First-principles data

1. InGaZnO₄ (amorphous, low density, 5.53 g/cm³), O atom (bonded to 1 In, 1 Ga and 2 Zn; 3.74 Å from the defect) at interstitial H (charge -1; as H on metal; nearest metals Zn at 1.7 Å, Ga at 1.8 Å, Zn at 2.2 Å, Ga at 2.9 Å and Ga at 3.1 Å): LAK on r2SCAN geometries (remark: such values missed their lab check; a learned potential made the glass; usually not the lowest form at this charge) quadrupole coupling C_Q of ¹⁷O 2.19 MHz